Simulation summary

- Nb2Ru3Mo4 (P-3m1, No. 164): HSE06 hybrid DFT formation energy per atom 0.07 eV atom⁻¹
- Sn4Se5S3 (Pm, No. 6): HSE06+D3(BJ) formation energy per atom -0.50 eV atom⁻¹